| Crystal | Space group | System | Functional | Remark | Result |
|---|---|---|---|---|---|
| VMo | P4/nmm | - | MACE-MPA-0 (machine-learned potential) | - | shear modulus (Hill average) 70.31 GPa; Young's modulus (Hill average) 193.3 GPa; elastic constant C11 436.2 GPa; elastic constant C12 161.7 GPa; elastic constant C13 170.7 GPa; elastic constant C33 438.3 GPa |
| WC-type molybdenum mononitride | - | +2.4% shear strain between [11-20] and [0001] | LDA | - | lowest optical phonon at the zone centre (negative if imaginary) 490.9 cm⁻¹ |
| ordered TaSi1.5Ge0.5C2 | I-4m2 | - | r²SCAN | doubtful | density of states within about 0.2 eV of the Fermi level 0.493 states/eV per atom |
| Na2AuCoO4 | Cm | -0.75% biaxial strain in the (100) plane | r²SCAN | - | calculated band gap 1.5 eV |
| Ba2 Cu2 In1 | Immm | - | HSE06 | doubtful: this method may have relaxed the cell to another structure than the given one | volume 31 Å³/atom |
| ordered Hf0.75Ti0.25RhP | P-43m | - | r²SCAN | - | volume 17 Å³/atom |
| Sc1 W10 Y1 | C2/m | - | GAM | - | density of states within about 0.4 eV of the Fermi level 0.735 states/eV per atom; energy of mixing from ScW5 and YW5 in the Cmmm structure 5.483 meV/atom |
| InAl3N3P | Pm | - | PBEsol | - | calculated band gap 0.0 eV |